Computed values

Q: What does r2SCAN+rVV10 give for C$_{4}$H$_{14}$Cl$_{4}$HgN$_{2}$ (P2$_{1}$/c, No. 14)?
A: The electron band mass is 1.10 mₑ.

Task: estimate the r2SCAN+U+rVV10 result for RbHg2MnCl8 (P-1).
Answer: electron band mass 6.80 mₑ

Task: estimate the r2SCAN+rVV10 result for monoclinic GeP (C2/m).
Answer: electron band mass 0.43 mₑ

Q: What does r2SCAN+U give for CaNi$_{2}$O$_{3}$(O$_{2}$) (Pmmn, No. 59)?
A: The electron band mass is 1.30 mₑ.